{"compound": "Co3Mn3Ni2", "space_group": "Immm, #71", "method": "hybrid DFT (HSE06)", "remark": "doubtful: the cell isn't fully relaxed", "net moment [μB per atom]": 2.27}
{"compound": "Ag4F2Te", "space_group": "I4/mmm, #139", "method": "revPBE0", "theoretical band gap [eV]": 3.28}
{"compound": "Al3N2P", "space_group": "Cmc2_1, #36", "method": "hybrid DFT (HSE06)", "energy of formation [eV per atom]": -1.13}
{"compound": "Co4EuP3", "space_group": "P4/mmm, #123", "system": "+2% biaxial strain in the (001) plane", "method": "DFT (r2SCAN)", "theoretical band gap [eV]": 0.00}
{"compound": "BaKO6Ta2", "space_group": "Fm-3m, #225", "method": "DFT (r2SCAN)", "energy of formation [eV per atom]": -3.10}
{"compound": "AlCuPt2W2", "space_group": "P2_1/m, #11", "system": "-1% biaxial strain in the (001) plane", "method": "DFT (r2SCAN)", "lattice constant a [Å]": 5.408, "lattice constant b [Å]": 2.719, "lattice constant c [Å]": 11.88, "density [g/cm³]": 16.12, "mean distance to the nearest neighbour [Å]": 2.636, "shortest distance from W to its first shell of neighbours [Å]": 2.697}
{"compound": "LaOPPt", "space_group": "P4/nmm, #129", "method": "DFT (PBEsol)", "volume [Å³ per atom]": 17.5}
{"compound": "Ba4InSn8TlZn6", "space_group": "I-42m, #121", "method": "PET-OMat-S (machine-learned potential)", "bulk modulus [GPa]": 40}